## Sr₂CdTeO₆(010) surface [C2/m, no. 12], film 8.6 angstroms in thickness
PBEsol results
E_surf: 1.02 J/m^2

## CaMg2Cu2 [I4/mmm], (100) surface, 6.2 Å film
HSE06 results
remark: doubtful: it includes the strain energy of another functional's geometry
E_surf: 0.80 J/m^2

## LaFeSi₂(100) surface [Cmcm, no. 63], film 10.3 angstroms in thickness
r2SCAN+rVV10 results
remark: doubtful: it includes the strain energy of another functional's geometry
E_surf: 1.48 J/m^2

## SrPt₂In₂(110) surface [C2/m, no. 12], film 12.1 angstroms in thickness
r2SCAN+SOC results
E_surf: 1.00 J/m^2

## TaNb₂O₆(001) surface [P4₂/mnm, no. 136], film 8.7 angstroms in thickness
PBEsol results
E_surf: 1.24 J/m^2

## Ti₄WRu₃(110) surface [P4/mmm, no. 123], film 6.5 angstroms in thickness
HSE06 results
remark: doubtful: it includes the strain energy of another functional's geometry
E_surf: 3.06 J/m^2

## MnFe₂Ni(110) surface [P4mm, no. 99], film 5.2 angstroms in thickness
PBEsol results
E_surf: 3.15 J/m^2

## MgAg₂TiS₄(100) surface [I4̄, no. 82], film 11.3 angstroms in thickness
r2SCAN+D3(BJ)-ATM results
remark: doubtful: it includes the strain energy of another functional's geometry
E_surf: 0.65 J/m^2

## Pd₅CuGa₆(010) surface [Cmmm, no. 65], film 19.5 angstroms in thickness
r²SCAN results
E_surf: 0.87 J/m^2

## Ca₄Ga₂Al(101̄1) surface [R3̄m, no. 166], film 8.7 angstroms in thickness
r²SCAN results
E_surf: 0.86 J/m^2

## HfTiV2O8 [Cmmm], (010) surface, 9.9 Å film
r²SCAN results
E_surf: 0.77 J/m^2

## TiCo₆Sn₆(101̄1) surface [P6/mmm, no. 191], film 4.0 angstroms in thickness
SevenNet-0 (machine-learned potential) results
E_surf: 1.02 J/m^2